DFT results

1. F at the Σ17 (530)[001] symmetric tilt grain boundary in bcc W, 1.14 solute atoms per nm²: r²SCAN (remark: this method missed its lab check) strongest-binding-site segregation energy, relative to the most stable site in bulk W (negative if bound) -3.10 eV